{"formula": "Cd4Te3S", "sg": "Pmm2", "case": "holes", "xc": "r²SCAN + spin-orbit coupling", "remark": "The undoped crystal's own electrons and holes change the coefficient by 10 μV/K or more up to 10¹⁸ per cm³ at 900 K, and the second set's often at heavier doping and lower temperature too. Those values hang on the gap, and on giving electrons and holes the same relaxation time. r2SCAN usually makes a gap too narrow. HSE06 gives these bands a gap of 1.15 eV", "thermopower at 900 K for a doping level of 1e+18 cm⁻³ [μV/K]": 516, "thermopower at 900 K for a doping level of 1e+19 cm⁻³ [μV/K]": 420, "thermopower at 900 K for a doping level of 1e+20 cm⁻³ [μV/K]": 233, "thermopower at 900 K for a doping level of 1e+21 cm⁻³ [μV/K]": 83}
{"formula": "CaZn(AsO4)F", "sg": "C2/c", "case": "holes", "xc": "HSE06 + spin-orbit coupling", "thermopower at 900 K for a doping level of 1e+18 cm⁻³ [μV/K]": 816, "thermopower at 900 K for a doping level of 1e+19 cm⁻³ [μV/K]": 618, "thermopower at 900 K for a doping level of 1e+20 cm⁻³ [μV/K]": 420, "thermopower at 900 K for a doping level of 1e+21 cm⁻³ [μV/K]": 222}
{"formula": "AgCdInS3", "sg": "Cm", "case": "holes", "xc": "r²SCAN + spin-orbit coupling", "remark": "The undoped crystal's own electrons and holes change the coefficient by 10 μV/K or more up to 10¹⁸ per cm³ at 600 K and up to 10¹⁹ at 900 K, and the second set's often at heavier doping and lower temperature too. Those values, of which some even have their sign reversed, hang on the gap, and on giving electrons and holes the same relaxation time. r2SCAN usually makes a gap too narrow. HSE06 gives these bands a gap of 1.25 eV", "thermopower at 900 K for a doping level of 1e+18 cm⁻³ [μV/K]": -107, "thermopower at 900 K for a doping level of 1e+19 cm⁻³ [μV/K]": 414, "thermopower at 900 K for a doping level of 1e+20 cm⁻³ [μV/K]": 291, "thermopower at 900 K for a doping level of 1e+21 cm⁻³ [μV/K]": 105}
{"formula": "CaIrO3-type MgO3Si", "case": "n-type carriers", "xc": "r²SCAN + spin-orbit coupling", "thermopower at 900 K for a doping level of 1e+18 cm⁻³ [μV/K]": -520, "thermopower at 900 K for a doping level of 1e+19 cm⁻³ [μV/K]": -324, "thermopower at 900 K for a doping level of 1e+20 cm⁻³ [μV/K]": -145}
{"formula": "B6C", "sg": "R-3m", "case": "n-type carriers", "xc": "r²SCAN + spin-orbit coupling", "remark": "The undoped crystal's own electrons and holes change the coefficient by 10 μV/K or more up to 10²⁰ per cm³ at 300 K, up to 10²⁰ at 600 K and up to 10²¹ at 900 K, and the second set's often at heavier doping and lower temperature too. Those values, of which some even have their sign reversed, hang on the overlap, and on giving electrons and holes the same relaxation time. r2SCAN can close a real gap", "thermopower at 900 K for a doping level of 1e+18 cm⁻³ [μV/K]": 36, "thermopower at 900 K for a doping level of 1e+19 cm⁻³ [μV/K]": 36, "thermopower at 900 K for a doping level of 1e+20 cm⁻³ [μV/K]": 30, "thermopower at 900 K for a doping level of 1e+21 cm⁻³ [μV/K]": -27}
{"formula": "Sr6CaSn(BO3)6", "sg": "R-3", "case": "holes", "xc": "HSE06 + spin-orbit coupling", "remark": "The holes are so heavy that they may hop rather than move in bands, which the calculation assumes", "thermopower at 900 K for a doping level of 1e+18 cm⁻³ [μV/K]": 866, "thermopower at 900 K for a doping level of 1e+19 cm⁻³ [μV/K]": 668, "thermopower at 900 K for a doping level of 1e+20 cm⁻³ [μV/K]": 469, "thermopower at 900 K for a doping level of 1e+21 cm⁻³ [μV/K]": 270}
{"formula": "Ba5O6Sr", "sg": "C2/m", "case": "n-type carriers", "xc": "HSE06 + spin-orbit coupling", "thermopower at 900 K for a doping level of 1e+18 cm⁻³ [μV/K]": -654, "thermopower at 900 K for a doping level of 1e+19 cm⁻³ [μV/K]": -456, "thermopower at 900 K for a doping level of 1e+20 cm⁻³ [μV/K]": -261, "thermopower at 900 K for a doping level of 1e+21 cm⁻³ [μV/K]": -91}
{"formula": "B2BaF8", "sg": "C2/m", "case": "n-type carriers", "xc": "HSE06 + spin-orbit coupling", "thermopower at 900 K for a doping level of 1e+18 cm⁻³ [μV/K]": -649, "thermopower at 900 K for a doping level of 1e+19 cm⁻³ [μV/K]": -451, "thermopower at 900 K for a doping level of 1e+20 cm⁻³ [μV/K]": -260, "thermopower at 900 K for a doping level of 1e+21 cm⁻³ [μV/K]": -111}
{"formula": "Bi2Cu2O2SeTe", "sg": "P4mm", "case": "holes", "xc": "r²SCAN + spin-orbit coupling", "remark": "The undoped crystal's own electrons and holes change the coefficient by 10 μV/K or more up to 10²⁰ per cm³ at 300 K, up to 10²⁰ at 600 K and up to 10²¹ at 900 K, and the second set's often at heavier doping and lower temperature too. Those values, of which some even have their sign reversed, hang on the gap, and on giving electrons and holes the same relaxation time. r2SCAN usually makes a gap too narrow. HSE06 gives these bands a gap of 0.25 eV", "thermopower at 900 K for a doping level of 1e+18 cm⁻³ [μV/K]": -15, "thermopower at 900 K for a doping level of 1e+19 cm⁻³ [μV/K]": -10, "thermopower at 900 K for a doping level of 1e+20 cm⁻³ [μV/K]": 38, "thermopower at 900 K for a doping level of 1e+21 cm⁻³ [μV/K]": 126}
{"formula": "Cu2Se3SiTeZn", "sg": "Cm", "case": "n-type carriers", "xc": "r²SCAN + spin-orbit coupling", "remark": "The undoped crystal's own electrons and holes change the coefficient by 10 μV/K or more up to 10¹⁸ per cm³ at 900 K, and the second set's often at heavier doping and lower temperature too. Those values hang on the gap, and on giving electrons and holes the same relaxation time. r2SCAN usually makes a gap too narrow. HSE06 gives these bands a gap of 1.27 eV", "thermopower at 900 K for a doping level of 1e+18 cm⁻³ [μV/K]": -354, "thermopower at 900 K for a doping level of 1e+19 cm⁻³ [μV/K]": -297, "thermopower at 900 K for a doping level of 1e+20 cm⁻³ [μV/K]": -151}
{"formula": "BBeLiO3", "sg": "P-1", "case": "holes", "xc": "r²SCAN + spin-orbit coupling", "remark": "The holes are so heavy that they may hop rather than move in bands, which the calculation assumes", "thermopower at 900 K for a doping level of 1e+18 cm⁻³ [μV/K]": 872, "thermopower at 900 K for a doping level of 1e+19 cm⁻³ [μV/K]": 674, "thermopower at 900 K for a doping level of 1e+20 cm⁻³ [μV/K]": 476, "thermopower at 900 K for a doping level of 1e+21 cm⁻³ [μV/K]": 277}
{"formula": "zincblende CdO", "case": "n-type carriers", "xc": "r²SCAN + spin-orbit coupling", "remark": "The undoped crystal's own electrons and holes change the coefficient by 10 μV/K or more up to 10¹⁸ per cm³ at 300 K, up to 10¹⁹ at 600 K and up to 10¹⁹ at 900 K, and the second set's often at heavier doping and lower temperature too. Those values hang on the gap, and on giving electrons and holes the same relaxation time. r2SCAN usually makes a gap too narrow. HSE06 gives these bands a gap of 0.97 eV", "thermopower at 900 K for a doping level of 1e+18 cm⁻³ [μV/K]": -69, "thermopower at 900 K for a doping level of 1e+19 cm⁻³ [μV/K]": -81}
{"formula": "F8LiNaY2", "sg": "Cmcm", "case": "n-type carriers", "xc": "r²SCAN + spin-orbit coupling", "thermopower at 900 K for a doping level of 1e+18 cm⁻³ [μV/K]": -585, "thermopower at 900 K for a doping level of 1e+19 cm⁻³ [μV/K]": -388, "thermopower at 900 K for a doping level of 1e+20 cm⁻³ [μV/K]": -200, "thermopower at 900 K for a doping level of 1e+21 cm⁻³ [μV/K]": -72}
{"formula": "orthorhombic Bi2Se3", "case": "holes", "xc": "r²SCAN + spin-orbit coupling", "remark": "The undoped crystal's own electrons and holes change the coefficient by 10 μV/K or more up to 10¹⁸ per cm³ at 600 K and up to 10¹⁹ at 900 K, and the second set's often at heavier doping and lower temperature too. Those values, of which some even have their sign reversed, hang on the gap, and on giving electrons and holes the same relaxation time. r2SCAN usually makes a gap too narrow. HSE06 gives these bands a gap of 0.99 eV", "thermopower at 900 K for a doping level of 1e+18 cm⁻³ [μV/K]": -70, "thermopower at 900 K for a doping level of 1e+19 cm⁻³ [μV/K]": 429, "thermopower at 900 K for a doping level of 1e+20 cm⁻³ [μV/K]": 340, "thermopower at 900 K for a doping level of 1e+21 cm⁻³ [μV/K]": 156}
{"formula": "AgInSTe", "sg": "Cc", "case": "n-type carriers", "xc": "r²SCAN + spin-orbit coupling", "remark": "The undoped crystal's own electrons and holes change the coefficient by 10 μV/K or more up to 10¹⁸ per cm³ at 900 K, and the second set's often at heavier doping and lower temperature too. Those values hang on the gap, and on giving electrons and holes the same relaxation time. r2SCAN usually makes a gap too narrow. HSE06 gives these bands a gap of 1.09 eV", "thermopower at 900 K for a doping level of 1e+18 cm⁻³ [μV/K]": -321, "thermopower at 900 K for a doping level of 1e+19 cm⁻³ [μV/K]": -181, "thermopower at 900 K for a doping level of 1e+20 cm⁻³ [μV/K]": -69}
{"formula": "Na3MoO3F3", "sg": "R3", "case": "electrons", "xc": "HSE06 + spin-orbit coupling", "thermopower at 900 K for a doping level of 1e+18 cm⁻³ [μV/K]": -765, "thermopower at 900 K for a doping level of 1e+19 cm⁻³ [μV/K]": -567, "thermopower at 900 K for a doping level of 1e+20 cm⁻³ [μV/K]": -369, "thermopower at 900 K for a doping level of 1e+21 cm⁻³ [μV/K]": -174}
{"formula": "AlBMo MAB phase", "case": "n-type carriers", "xc": "r²SCAN + spin-orbit coupling", "remark": "The undoped crystal's own electrons and holes change the coefficient by 10 μV/K or more up to 10²¹ per cm³ at 300 K, up to 10²¹ at 600 K and up to 10²¹ at 900 K, and the second set's often at heavier doping and lower temperature too. Those values hang on the overlap, and on giving electrons and holes the same relaxation time. r2SCAN can close a real gap. HSE06 gives these bands no gap", "thermopower at 900 K for a doping level of 1e+18 cm⁻³ [μV/K]": -15, "thermopower at 900 K for a doping level of 1e+19 cm⁻³ [μV/K]": -15, "thermopower at 900 K for a doping level of 1e+20 cm⁻³ [μV/K]": -16, "thermopower at 900 K for a doping level of 1e+21 cm⁻³ [μV/K]": -20}
{"formula": "B8O", "sg": "Cm", "case": "electrons", "xc": "r²SCAN + spin-orbit coupling", "thermopower at 900 K for a doping level of 1e+18 cm⁻³ [μV/K]": -732, "thermopower at 900 K for a doping level of 1e+19 cm⁻³ [μV/K]": -534, "thermopower at 900 K for a doping level of 1e+20 cm⁻³ [μV/K]": -337, "thermopower at 900 K for a doping level of 1e+21 cm⁻³ [μV/K]": -149}
{"formula": "Cd4O5Zn", "sg": "R3m", "case": "n-type carriers", "xc": "HSE06 + spin-orbit coupling", "thermopower at 900 K for a doping level of 1e+18 cm⁻³ [μV/K]": -418, "thermopower at 900 K for a doping level of 1e+19 cm⁻³ [μV/K]": -230, "thermopower at 900 K for a doping level of 1e+20 cm⁻³ [μV/K]": -84}
{"formula": "Mo2Se3S", "sg": "P3m1", "case": "holes", "xc": "r²SCAN + spin-orbit coupling", "remark": "The undoped crystal's own electrons and holes change the coefficient by 10 μV/K or more up to 10¹⁹ per cm³ at 900 K, and the second set's often at heavier doping and lower temperature too. Those values hang on the gap, and on giving electrons and holes the same relaxation time. r2SCAN usually makes a gap too narrow. HSE06 gives these bands a gap of 1.19 eV", "thermopower at 900 K for a doping level of 1e+18 cm⁻³ [μV/K]": 167, "thermopower at 900 K for a doping level of 1e+19 cm⁻³ [μV/K]": 421, "thermopower at 900 K for a doping level of 1e+20 cm⁻³ [μV/K]": 247, "thermopower at 900 K for a doping level of 1e+21 cm⁻³ [μV/K]": 112}
{"formula": "CaHf2O6Sr", "sg": "Imm2", "case": "holes", "xc": "HSE06 + spin-orbit coupling", "thermopower at 900 K for a doping level of 1e+18 cm⁻³ [μV/K]": 854, "thermopower at 900 K for a doping level of 1e+19 cm⁻³ [μV/K]": 656, "thermopower at 900 K for a doping level of 1e+20 cm⁻³ [μV/K]": 458, "thermopower at 900 K for a doping level of 1e+21 cm⁻³ [μV/K]": 267}
{"formula": "BiInS3", "sg": "P21/m", "case": "n-type carriers", "xc": "r²SCAN + spin-orbit coupling", "remark": "The undoped crystal's own electrons and holes change the coefficient by 10 μV/K or more up to 10¹⁸ per cm³ at 900 K, and the second set's often at heavier doping and lower temperature too. Those values hang on the gap, and on giving electrons and holes the same relaxation time. r2SCAN usually makes a gap too narrow. HSE06 gives these bands a gap of 1.39 eV", "thermopower at 900 K for a doping level of 1e+18 cm⁻³ [μV/K]": -539, "thermopower at 900 K for a doping level of 1e+19 cm⁻³ [μV/K]": -385, "thermopower at 900 K for a doping level of 1e+20 cm⁻³ [μV/K]": -202, "thermopower at 900 K for a doping level of 1e+21 cm⁻³ [μV/K]": -64}
{"formula": "CdBeTe2", "sg": "Pmn21", "case": "electrons", "xc": "r²SCAN + spin-orbit coupling", "thermopower at 900 K for a doping level of 1e+18 cm⁻³ [μV/K]": -593, "thermopower at 900 K for a doping level of 1e+19 cm⁻³ [μV/K]": -398, "thermopower at 900 K for a doping level of 1e+20 cm⁻³ [μV/K]": -221, "thermopower at 900 K for a doping level of 1e+21 cm⁻³ [μV/K]": -113}
{"formula": "Sr2Sb2O2Se3", "sg": "C2/m", "case": "holes", "xc": "HSE06 + spin-orbit coupling", "thermopower at 900 K for a doping level of 1e+18 cm⁻³ [μV/K]": 585, "thermopower at 900 K for a doping level of 1e+19 cm⁻³ [μV/K]": 395, "thermopower at 900 K for a doping level of 1e+20 cm⁻³ [μV/K]": 215, "thermopower at 900 K for a doping level of 1e+21 cm⁻³ [μV/K]": 82}